Calculated properties

Within r²SCAN, monoclinic AlMgNaTe4Zn (space group #7) is found to have a mass density of 4.11 g/cm³, a signed distance to the hull of all other phases (positive above) of 35 meV/atom and a cohesive energy per atom of 2.91 eV atom⁻¹.
trigonal Cs2Na (space group #164) was studied in r2SCAN+rVV10, where its mass density equals 1.77 g/cm³, its cohesive energy per atom equals 0.83 eV atom⁻¹ and its density of states at the Fermi energy equals 0.643 per eV per atom.
Sb on Te's site in Ag2CdSiTe3Se (space group Cm) was studied in r2SCAN+rVV10, against HSE06's band edges, where its deepest defect level measured from the nearest band edge equals 0.48 eV and its E_A − E_V of the dopant equals 0.48 eV.
Within r2SCAN+rVV10, tetragonal RuS13SrTh13 (space group #123) is found to have a magnetic moment per atom of 0.00 μB per atom.
Within r2SCAN+rVV10, Li3Cd20SbSe24 (space group R3) is found to have a K_0 of 44 GPa.
Within r2SCAN+rVV10, CsY3Hf2Zr2N8 (space group R-3m) is found to have a volume of 14.0 Å^3/atom.
orthorhombic CuO6RuTi (space group #65) was studied in r2SCANh, where its mass density equals 5.64 g/cm³ and its signed distance to the hull of all other phases (positive above) equals 86 meV/atom.
Cd4Te3S (space group I-42m) was studied in r2SCAN+rVV10, where its magnetic moment per atom equals 0.00 μB per atom.